{"formula": "amorphous SiO2 with 4.1×10¹⁴ OH/cm²", "case": "reaction O-H* + MoCl5 → O-MoCl4* + HCl at a full inhibitor layer of (3-aminopropyl)triethoxysilane (bound by APTES + H* → SiC7H18NO2* + C2H6O; 1.4 per nm²), 1.45 nm² surface unit cell, gas-phase pressure of 10 Pa", "xc": "transition-state theory on r²SCAN+rVV10", "remark": "not checked against measurements; an unconfirmed saddle; one patch of a glass that a learned potential made; the slab has a lower form; with estimated vibrations", "log10 of the forward prefactor in s⁻¹ at 400 °C, with the adsorbed state as the initial state": 11.3, "log10 of the surface reaction rate constant relative to the adsorbed state, k in s⁻¹, T = 400 °C": 6.3}